Computed values

Within LDA (VWN), 1T-vanadium diselenide (in the PtSe2 lattice) is found to have a computed energy band gap of 0.0 eV.

proustite (silver thioarsenite) (uniaxially strained by +3% along [0001], zero transverse strain) was studied in HSE06@PBE, where its computed energy band gap equals 1.7 eV. In the lab, unstrained Ag3AsS3 (R3c) shows a band gap of 2.0 eV (approximate).

Within PBEsol, MgGaAlO4 [Imma] is found to have a computed energy band gap of 3.9 eV.

orthorhombic In2GaN3 [Cmc2_1] was studied in PBE, where its computed energy band gap equals 0.4 eV.

trigonal ZrPtS4 [P3m1] was studied in PBE, where its computed energy band gap equals 0.4 eV.

Within GW (G0W0 from PBE), AlN [F-43m] (-0.8% biaxial strain in the (001) plane) is found to have a computed energy band gap of 4.6 eV. In the lab, unstrained AlN (zincblende, F-43m) shows a band gap of 5.34 eV.

tetragonal Zn4SnSiO8 [I-4] was studied in HSE06@PBE, where its computed energy band gap equals 3.6 eV.

Within LDA, rhombohedral Hg3ZnSSe3 [R3m] (in the Cd3ZnSSe3 lattice) is found to have a computed energy band gap of 0.0 eV.